loss of Cl⁺ from gas-phase OsCl3⁺ leaving neutral OsCl2 by ωB97M-V//ωB97X-D3(BJ) (remark: not checked against measurements) => dissociation energy at 0 K 7.01 eV
gas-phase dissociation Zn(NMe2)⁺ → Zn⁺ + NMe2 by ωB97M-V//ωB97X-D3(BJ) (remark: not checked against measurements) => dissociation energy at 0 K 2.49 eV
anion dissociation (TaHF⁻ → TaH⁻ + F, gas phase) by ωB97M-V//ωB97X-D3(BJ) (remark: not checked against measurements) => dissociation energy at 0 K 6.74 eV
gas-phase dissociation Al(CH2SiMe3)Cl2⁺ (rearranged) → AlCl2⁺ + CH2SiMe3 by ωB97M-V//ωB97X-D3(BJ) (remark: not checked against measurements) => dissociation energy at 0 K 2.44 eV
gas-phase dissociation GeMe3(CF3)⁺ → GeMe3 + CF3⁺ by ωB97M-V//ωB97X-D3(BJ) (remark: not checked against measurements) => dissociation energy at 0 K 3.07 eV
gas-phase dissociation Ge(allyl)Cl3⁺ → Ge(allyl)Cl2 + Cl⁺ by ωB97M-V//ωB97X-D3(BJ) (remark: not checked against measurements) => dissociation energy at 0 K 7.68 eV
gas-phase dissociation Ga(allyl)3⁻ → Ga(allyl)2⁻ + allyl by ωB97M-V//ωB97X-D3(BJ) (remark: not checked against measurements) => dissociation energy at 0 K 1.33 eV
loss of H⁺ from gas-phase C2H3Cl⁺ leaving neutral CH2CCl, parent molecule: chloroethylene by ωB97M-V//ωB97X-D3(BJ) (remark: not checked against measurements) => dissociation energy at 0 K 8.34 eV
anion dissociation (AsF2Cl⁻ → AsF2⁻ + Cl, gas phase) by ωB97M-V//ωB97X-D3(BJ) (remark: not checked against measurements) => dissociation energy at 0 K 3.57 eV
gas-phase dissociation VCl3(SMe)⁺ → VCl2(SMe) + Cl⁺ by ωB97M-V//ωB97X-D3(BJ) (remark: not checked against measurements) => dissociation energy at 0 K 7.18 eV
gas-phase dissociation WCl5(OEt)⁺ → WCl4(OEt) + Cl⁺ by ωB97M-V//ωB97X-D3(BJ) (remark: not checked against measurements; the ion is at best metastable) => dissociation energy at 0 K 5.39 eV
loss of H⁺ from gas-phase HNCO⁺ leaving neutral NCO, parent molecule: isocyanic acid by ωB97M-V//ωB97X-D3(BJ) (remark: not checked against measurements) => dissociation energy at 0 K 6.65 eV
gas-phase elimination of an atomic fluorine anion from RuF(NH2)⁻ to leave Ru(NH2) by ωB97M-V//ωB97X-D3(BJ) (remark: not checked against measurements) => dissociation energy at 0 K 3.21 eV
gas-phase dissociation SnMe3(CH2Ph)⁺ → SnMe3 + CH2Ph⁺ by ωB97M-V//ωB97X-D3(BJ) (remark: not checked against measurements) => dissociation energy at 0 K 2.25 eV
gas-phase dissociation SiMe3(NC4H8)⁺ → SiMe2(NC4H8)⁺ + CH3, ligand: pyrrolidino by ωB97M-V//ωB97X-D3(BJ) (remark: not checked against measurements) => dissociation energy at 0 K 1.86 eV
loss of O⁺ from gas-phase ClO3⁺ leaving neutral ClO2 by ωB97M-V//ωB97X-D3(BJ) (remark: not checked against measurements) => dissociation energy at 0 K 4.25 eV